Calculated properties

[GGA-PBEsol] Cu3AgNb4O12 (space group P1): atomic volume = 11 Å3/atom
[OFR2] TiGa2 (001) (space group I41/amd), 12.1 Å slab: workfunction = 4.0 eV
[HSE] MgCdTe2 (space group Pmn21): atomic volume = 35 Å3/atom
[GGA-PBEsol] HgZn2Se2Te (11-20) (space group P3m1), 4.2 Å slab: conduction band minimum below the vacuum level = 3.7 eV
[LDA] WS2O (space group P6/mmm): electronic density of states near the Fermi level (within about 0.4 eV) = 0.387 states/eV per atom
[r²SCAN] Sc2CrC2 (space group C2/m), Mn(Cr), 1 out of 6: electronic density of states near the Fermi level (within about 0.4 eV) = 0.561 states/eV per atom
[r²SCAN] YAuSi (space group P63/mmc), Sn(Si), 1 out of 8: electronic density of states near the Fermi level (within about 0.4 eV) = 0.397 states/eV per atom
[HSE] MgCd3Hg4Te8 (space group Pm): calculated largest Eg near the Fermi energy = 0.832 eV, calculated HOMO-LUMO energy gap ΔEHL = 0.832 eV
[MS-PBEl] Pt2SnBi (space group Pmmn): electronic density of states near the Fermi level (within about 0.2 eV) = 0.431 states/eV per atom
[r²SCAN] FrAsSe3 (space group P21), neutral V(Fr), supercell of 30 atoms: mean outward relaxation of the nearest neighbours around the defect = 0.000 Å, largest displacement of a host atom = 0.219 Å
[HSE] Ba2SnBiO6 (space group Fm-3m), As(Sn), 1 out of 4 (remark: doubtful): substitution energy = 0.5 eV
[r²SCAN] Sc2ZnGa, (110) thin film, roughly 9 Å in thickness, outermost Ga sites occupied by In: electronic density of states near the Fermi level (within about 0.2 eV) = 0.803 states/eV per atom
[GGA-PBEsol] Pt2Te (space group P63/mmc), (0001) surface, 17.4 Å film: electronic density of states near the Fermi level (within about 0.2 eV) = 0.393 states/eV per atom
[rVV10] In2GaSe2S (space group P3m1), neutral S(Ga) (site 1 of 2), 36-atom supercell, referenced to the pure elements: E_f = 2.0 eV
[HSE] A15 V3Pd, Co(V), 1 out of 24: electronic density of states near the Fermi level (within about 0.4 eV) = 0.819 states/eV per atom
[r2SCAN+D3(BJ)-ATM] BaAu4Bi (space group F-43m): heat of formation = -0.4 eV atom⁻¹
[r²SCAN] CaAg4Al6 (space group P-6m2), Pd(Ag) (9-fold site), 1 out of 12: electronic density of states near the Fermi level (within about 0.4 eV) = 0.284 states/eV per atom
[GGA-PBEsol] BaAg3Sn (space group I4mm): electronic density of states near the Fermi level (within about 0.4 eV) = 0.431 states/eV per atom
[r2SCAN+rVV10] Ni6AuCu2Sn3 (space group I4/mmm), neutral H interstitial, 24-atom cell, from the pure elements: E_f = 0.5 eV
[r²SCAN] MgRuRhSi (110) (space group F-43m), 10.5 Å slab: calculated bandgap = 0.0 eV
[HSE] Hf5ZrFe8In2 (space group C2/m): heat of formation = 0.3 eV atom⁻¹
[r²SCAN] YZrB4 (11-20) (space group P6/mmm), 8.0 Å slab: calculated bandgap = 0.0 eV
[optB88-vdW] Ta2GaC MAX phase, Sn(Ga), 1 out of 8 (remark: doubtful: it includes the strain energy of another functional's geometry): substitution energy = 1.1 eV
[HISS+SOC] ZnBi2F12 (space group P-1), two-dimensional crystal, layer count 2: conduction band minimum below the vacuum level = 7.7 eV